Computed values

We ran LC-ωPBE-D3(BJ)/SMD//B3LYP-D4 on the Si(NH2)(OH)2-N(SiH3)2 + N(CH3)4⁺/OH⁻ reaction in water (Si–N cleavage, silicon nitride cluster model) (3 further explicit waters, etchant at 1 mol/L, its parts already together, associative path) (remark: this method missed its lab check; ωB97M-V's Si-N barriers are far below those from measured etch rates) and found that its overall free-energy barrier ΔG‡ (25 °C, largest climb from the reactants or any earlier minimum) is 62.7 kJ mol⁻¹ and its log10(k_Eyring/s⁻¹) per bond at 25 °C with 1 mol/L pre-associated etchant is 1.8.
When acid hydrolysis of the Si–N bond in the silicon nitride cluster model Si(OH)3-NHSiH3 by H3O⁺ in aqueous solution (no further explicit waters, etchant at 1 mol/L, associative path) is calculated with ωB97M-V/SMD//B3LYP-D4 (remark: this method missed its lab check; with so few waters the barrier may be far off; ωB97M-V's Si-N barriers are far below those from measured etch rates), the overall free-energy barrier ΔG‡ (25 °C, largest climb from the reactants or any earlier minimum) is 52.8 kJ mol⁻¹, the lg(k/s⁻¹) per bond from Eyring theory at 25 °C and c(etchant) = 1 mol/L is 3.5 and the per-bond log_10(k_TST/L mol⁻¹ s⁻¹) at 25 °C in the dilute limit is 8.8.
We ran r2SCAN-D4/SMD//B3LYP-D4 on the aqueous cleavage of the Ge-O bond of Ge(GeH3)(OH)2-OGeH3 (a cluster model of germanium's native oxide) by acid hydrolysis with H3O⁺ (3 further explicit waters, etchant at 1 mol/L, associative path) (remark: this method missed its lab check; probably too high, as the hydronium must stay beside the bond) and found that its overall free-energy barrier ΔG‡ (25 °C, largest climb from the reactants or any earlier minimum) is 38.8 kJ mol⁻¹ and its lg(k/s⁻¹) per bond from Eyring theory at 25 °C and c(etchant) = 1 mol/L is 6.0.
We ran LC-ωPBE-D3(BJ)/SMD//B3LYP-D4 on the breaking of the Si-N bond by HF2⁻(aq) in SiN_x modeled as the cluster Si(NH2)2(OH)-NHSiH3 (4 further explicit waters, etchant at 1 mol/L, an alternative to the lowest path found, associative path) (remark: this method missed its lab check; ωB97M-V's Si-N barriers are far below those from measured etch rates) and found that its overall free-energy barrier ΔG‡ (25 °C, largest climb from the reactants or any earlier minimum) is 82.7 kJ mol⁻¹.
When the aqueous cleavage of the Si-N bond of SiCl(OH)2-NHSiH3 (a cluster model of nitride with leftover Cl) by F⁻ with NH4⁺ (3 further explicit waters, etchant at 1 mol/L, its parts already together, associative path) is calculated with ωB97M-V/C-PCM//B3LYP-D4 (remark: this method missed its lab check; ωB97M-V's Si-N barriers are far below those from measured etch rates), the overall free-energy barrier ΔG‡ (25 °C, largest climb from the reactants or any earlier minimum) is 65.3 kJ mol⁻¹ and the log10(k_Eyring/s⁻¹) per bond at 25 °C with 1 mol/L pre-associated etchant is 1.3.
When aqueous germanium–germanium bond oxidation in the Ge(GeH3)(OH)F–GeH3 cluster model of Ge with peracetic acid as the oxidant (3 further explicit waters, etchant at 1 mol/L, multistep oxidation) is calculated with ωB97M-V/C-PCM//B3LYP-D4 (remark: this method missed its lab check; B3LYP-D4 and ωB97M-V disagree, so the saddle may be misplaced; probably too high, as this functional overestimates saddles with a long O-O bond; ωB97M-V's barriers for Ge and SiGe are far above those from measured etch rates), the overall free-energy barrier ΔG‡ (25 °C, largest climb from the reactants or any earlier minimum) is 107.9 kJ mol⁻¹ and the lg(k/s⁻¹) per bond from Eyring theory at 25 °C and c(etchant) = 1 mol/L is -6.1.
When the Si(NH2)(OH)2-NHSiH3 + NH4⁺/HF2⁻ reaction in water (Si–N cleavage, silicon nitride cluster model) (3 further explicit waters, etchant at 1 mol/L, its parts already together, associative path) is calculated with ωB97M-V/C-PCM//B3LYP-D4 (remark: this method missed its lab check; probably overstates the barrier, as another protonated group would leave first; ωB97M-V's Si-N barriers are far below those from measured etch rates), the overall free-energy barrier ΔG‡ (25 °C, largest climb from the reactants or any earlier minimum) is 58.2 kJ mol⁻¹ and the log10(k_Eyring/s⁻¹) per bond at 25 °C with 1 mol/L pre-associated etchant is 2.6.
When aqueous-phase scission of the zirconium–oxygen bond in Zr(OH)3-OZr(OH)3 (a molecular model for ZrO2) by the HF2⁻ ion (6 further explicit waters, etchant at 1 mol/L, an alternative to the lowest path found, a path on which the metal first binds the new group) is calculated with ωB97M-V/C-PCM//B3LYP-D4 (remark: this method missed its lab check; the metal has fewer neighbors than in many solids, so may react far more easily than its film; the metal may hold too few waters; ωB97M-V's barriers on metals are below measured ones; forms with a further bridge, which can be much lower, were left out), the overall free-energy barrier ΔG‡ (25 °C, largest climb from the reactants or any earlier minimum) is 54.6 kJ mol⁻¹.